According to PBE, Al10WTa (P312, trigonal) has an atomic volume of 15.8 Å³/atom.

According to PBEsol, zincblende copper monochloride has a density ρ of 4.428 g cm⁻³, an average nearest-neighbor distance of 2.293 angstrom, a lattice parameter a of 5.296 angstrom and an average nearest-neighbor distance at the 4-coordinate Cl site of 2.293 angstrom. In experiments on it, the density is 4.14 g/cm³ (nantokite, measured specific gravity) and a = 5.406 Å (γ, cubic, 298 K).

According to PBEsol, ScTi3O4 (Cmmm) has a density ρ of 5.381 g cm⁻³, an average nearest-neighbor distance of 2.129 angstrom, a lattice parameter a of 6.021 angstrom, a length of lattice vector b of 8.545 angstrom, a c-axis lattice parameter of 3.030 angstrom and an average nearest-neighbor distance at the 6-coordinate O site of 2.136 angstrom.

At the vdW-DF level, TiSi2C2Sn (P3m1, trigonal) shows a DOS within ~0.2 eV of EF of 0.407 states/eV per atom and a maximum local spin moment of 0.249 Bohr magnetons.

At the PET-OMat-S (machine-learned potential) level, Mn6SnGeC2 (P4/mmm) (-1.5% biaxial strain in the (001) plane) shows a strain energy of 5.458 meV atom⁻¹ and an avg. in-plane stress (+ = tension) of -5.580 GPa.

At the PBEsol level, Ti2Pt2GeSi (P-4m2) (+0.75% biaxial strain in the (001) plane) shows a lattice parameter a of 4.186 angstrom, a c-axis lattice parameter of 5.830 angstrom, a density ρ of 9.533 g cm⁻³, an average nearest-neighbor distance of 2.543 angstrom, a shortest bond length from Pt to its first coordination sphere of 2.528 angstrom and a longest Pt bond length in the first coordination shell of 2.574 angstrom.

At the LDA level, LaY2ScO6 (R3) (+2% uniaxial strain along [11-20]) shows a strain energy of 3.481 meV atom⁻¹ and a σ_uniaxial (tensile > 0) of 4.175 GPa.

According to PBEsol, Si3CO8 (C2, monoclinic) (+1.5% biaxial strain in (001), no Poisson relaxation) has a calculated band-gap energy of 5.75 eV.

According to MACE-MPA-0 (machine-learned potential), ordered Sr0.5Ca0.5TaO3 (I-42m, tetragonal) (-1.5% isotropic strain within the (110) plane) has a strain energy of 7.583 meV atom⁻¹ and an avg. in-plane stress (+ = tension) of -6.377 GPa.

According to LDA, cubic molybdenum(VI) fluoride (remark: doubtful) has a hole effective mass (harmonic mean over directions) of 6.853 m0.

At the CHGNet 0.3.0 (machine-learned potential) level, HfTiNb2C2N2 (P3m1) (+1% uniaxial strain along [11-20]) shows a strain energy of 0.675 meV atom⁻¹ and a σ_uniaxial (tensile > 0) of 1.927 GPa.

At the PBE level, Na3AuO2 (R-3c) shows a formation energy per atom of -1.05 eV per atom.